Simulation summary

Compound; Case; Functional; Remark; Stable charge with the Fermi level at the VBM of amorphous Si3N4 [e]; Stable charge with the Fermi level at the CBM of amorphous Si3N4 [e]
interstitial O near the interface of SiO2 on Si3N4; 1.4 Å into the amorphous Si3N4 from interface 2, bonded to 2 Si at charge +2, bonded to 2 Si at charge -2; DFT-HSE06; "one site in one model; shallow levels aren't counted; includes a wider rearrangement of the stack; the defect moves or rebonds away from this site; its depth differs with its charge"; 2; -2